Simulation summary

bare (110) face of AlAs, band of the skeletal bend at C bonded to As and three C (mixed with the C-As stretch of AsH bonded to Al and C; bend of AsH bonded to Al and C; the higher in wavenumber of 2 such; one mode per cell) at the reacting site after the step AsH2C(CH3)3(g) → AsHC(CH3)3* + H* (at two bonded surface atoms (bare Al and bare As)), simulation cell of 1.4 nm² / DFT (PBEsol) (remark: not checked against measurements; the product may have lower forms; rough, from few k-points) / per-cell infrared absorption intensity summed over x and y in the surface plane 2.2 km/mol
*NH3 + *Br → *NH2 + *HBr on ScSi(010) (Sc/Si-terminated, cell axes c < a < b) / harmonic transition-state theory on optB88-vdW//rev-vdW-DF2 (remark: the same calculation in rev-vdW-DF2 missed its lab check on barriers; a lower minimum lies just before the saddle) / log10 k_fwd (s⁻¹ per site, unit coverages) at 200 °C -12.9 / log10 k_fwd (s⁻¹ per site, unit coverages) at 300 °C -8.5 / log10 k_fwd (s⁻¹ per site, unit coverages) at 400 °C -5.4
solid Cr(C10H21O)3O (C10H21O has SMILES CC(C)(C)C(C)([O-])C(C)(C)C), 4 formula units per primitive cell of the C2/c molecular crystal / rev-vdW-DF2 (remark: this method missed its lab check on differences between like compounds; this functional's sublimation energies depend on the pseudopotentials) / energy of sublimation in the static-lattice approximation 162.0 kJ/mol / Δ_subH at 298 K (approximated by static Δ_subE − 2RT) 157.0 kJ/mol / cohesive energy of the crystal relative to unrelaxed molecules 167.2 kJ/mol / intramolecular energy change on going from the crystal conformation to the relaxed gas-phase conformation -5.2 kJ/mol
interstitial Zr in amorphous Si3N4, net charge +3, Fermi energy at midgap, cell average over ground-state sites / r2SCAN+rVV10 on r2SCAN geometries (remark: not checked against measurements; a learned potential made the glass; the guest binds to a flaw of the glass in some cells) / E_sol vs. bulk Zr 1.43 eV / solution energy relative to a free Zr atom -4.53 eV
surface-hydroxylated m-HfO2(001) (7.6 OH_br/nm²), F atom (bonded to 2 Hf of the surface) of reacted MoF6 (split into F5MoO (with O from the slab, on Hf) and F (on Hf)), adsorbed at a surface density of 0.95 × 10¹⁴ per cm² / r2SCAN ΔSCF on r2SCAN+rVV10 geometries (remark: not checked against measurements; other products may be lower) / ΔBE(F 1s) vs. F bonded to Mo in MoF6(g) -2.54 eV / F 1s BE shift, initial-state part (reference: F bonded to Mo in gas-phase MoF6) -1.62 eV / final-state component ΔE_final of the F 1s shift from F bonded to Mo in MoF6 gas -0.92 eV
orthorhombic Hf0.5Zr0.5O2 between W(001) electrodes with 6.0 more O per nm², Zr atom (bonded to 7 O at 2.06 to 2.28 Å; bonded to the added O; 2.7 Å into the orthorhombic Hf0.5Zr0.5O2 from the electrode's outer plane that the polarization points towards) at interstitial O (1.9 Å into the orthorhombic Hf0.5Zr0.5O2 from the electrode's outer plane that the polarization points towards) in a stack / r2SCAN ΔSCF (remark: atoms' shifts narrowly missed their lab check; one small model of the interface; the stack has a lower, rebuilt form; includes a wider rearrangement of the stack; without the defect, a final state screened by an electron from the metal, up to 1 eV under the poorly screened one; a final state screened by an electron from the metal, up to 1 eV under the poorly screened one) / Zr 3d chemical shift relative to the same atom in the absence of the defect -0.06 eV
α-cristobalite SiO2(101) with 4.9 single silanols per nm², reaction O-Ta(NMe2)4* + NH2 → O-Ta(NMe2)3(NMeCH2)* + NH3 (hydrogen abstraction by a radical; following O-H* + Ta(NMe2)5 → O-Ta(NMe2)4* + HNMe2; the grafted Ta is bonded to one O of the surface), 1.63 nm² cell / transition-state theory on HSE06-D3(BJ)//r2SCAN+rVV10 (remark: not checked against measurements; depends by tenths of an eV on whether the radical is hydrogen-bonded; depends on whether the radical takes a hydrogen bond) / log10 of the gas-surface reaction rate per available site (s⁻¹) at a reactant partial pressure of 1 Torr and 100 °C 3.8 / log10 of the gas-surface reaction rate per available site (s⁻¹) at a reactant partial pressure of 1 Torr and 200 °C 3.8 / log10 of the gas-surface reaction rate per available site (s⁻¹) at a reactant partial pressure of 1 Torr and 300 °C 3.8 / log10 of the gas-surface reaction rate per available site (s⁻¹) at a reactant partial pressure of 1 Torr and 400 °C 3.8
amorphous In-Ga mixed oxide with a molar In-to-Ga ratio of 1:2, Ga atom (bonded to 5 O; 2.31 Å from the defect) at interstitial H (charge -1; as a hydroxyl; nearest metals Ga at 2.3 Å, Ga at 2.5 Å, Ga at 2.5 Å, Ga at 2.6 Å and In at 3.0 Å) / DFT (r2SCAN) (remark: not checked against measurements; a learned potential made the glass; metals trap two of the electrons, and in HSE06 such forms are almost never as stable as charge +1; includes a lasting rearrangement of the glass; without the cell's charged background, about 0.2 eV higher per unit of positive charge; with the core hole its sign may differ) / initial-state Ga 1s core-level shift (CLS) from the mean Ga binding energy in the defect-free film 0.19 eV / initial-state chemical shift of the Ga 1s XPS binding energy from the same atom's defect-free value -0.03 eV
diffusion of the interstitial B along the Σ11 (113)[1-10] symmetric tilt grain boundary in fluorite CoSi2 / RPBE (remark: not checked against measurements) / migration energy along [1-10] 1.37 eV
GaP (F-43m) with Mg on 1.56% of the Ga sites (3.9×10²⁰ cm⁻³), periodic array of neutral dopants, at the undoped r2SCAN lattice, no spin-orbit coupling / LAK on r2SCAN geometries (remark: not checked against measurements) / scattering potential of the dopant for valence band holes (product of cell volume and r.m.s. matrix element, wave vector change 0.50 Å⁻¹, 0.20 eV from the band edge) 32 eV Å³
TiN(001)/a-ZrO2/TiN(001) stack with 5.2 extra O atoms per nm², O atom (bonded to 3 Zr at 2.00 to 2.25 Å; 1.9 Å from the defect's centre; 5.3 Å into the amorphous ZrO2 from the electrode's outer plane) at an O vacancy (4.1 Å into the amorphous ZrO2 from the electrode's outer plane) in a stack / r2SCAN ΔSCF (remark: atoms' shifts narrowly missed their lab check; one small model of the interface; includes a wider rearrangement of the stack; atoms move off their sites; a lower structure may be missing) / O 1s chemical shift relative to the same atom in the absence of the defect 0.41 eV
bare Ag(111), ordered monolayer of the alkyne C10H18 (R-C≡CH → RCC* + ½ H2, R = octyl), 5.56 molecules per nm², 2 per cell / r2SCAN+rVV10 on rev-vdW-DF2 geometries (remark: not checked against measurements) / reaction energy per molecule relative to the uncoated surface and gas-phase molecules (negative = favorable) -0.82 eV / bare-surface work function Φ_0 4.53 eV
monoclinic ZrO2 (space group P21/c), C on O's site next to C on O's site, charge -1, spin 1/2, on the O site with 4 Zr at a mean 2.21 Å and the O site with 3 Zr at a mean 2.09 Å, about C1 symmetry, nucleus: Zr with 6 O at 2.08 to 2.29 Å and 1 C at 2.38 Å, 3.72 Å from the atom with the most spin / DD-PBE0 on HSE06 geometries (remark: hardly checked against measurements for such a metal; this charge is never the stable one; much of the isotropic part may be the PAW potential's error; the isotropic part is numerically unsure by about 3 MHz; the orbital term is left out, and may be large; the isotropic part lacks core polarization) / ⁹¹Zr Fermi contact term A_iso 0.91 MHz
near-interface O vacancy at the nitrided SiO2/Si(001) interface, at a depth of 4.0 Å in amorphous SiO2 from interface 1, 2-fold coordinated by Si / hybrid DFT (HSE06) (remark: one site in one model; one charge is only metastable; this method missed its lab check) / +1/0 trap level above the valence band edge of amorphous SiO2 2.10 eV / E_CBM(a-SiO2) − ε(+1/0) 5.37 eV
beta-gallia (space group No. 12), zinc substitutional on gallium paired with a zinc substitutional on gallium, ground-state structure at each charge state q / DD-r2SCAN (remark: not checked against measurements) / relaxation volume in charge state 0 8.6 Å^3 / strain derivative of the formation energy in charge state 0 under tensile biaxial strain in the (001) plane -226 meV/% / dE_f/dε (uniaxial stress ∥ [100], tensile ε > 0, q = 0) -129 meV/%
an α-In2Se3-type monolayer of Ga2SSe2 (Se-Ga-S-Ga-Se from the bottom), in a form with both metals fourfold, on its own relaxed lattice / DFT (r2SCAN) (remark: not checked against measurements) / total energy referenced to the polar state -24.23 meV per 5-atom cell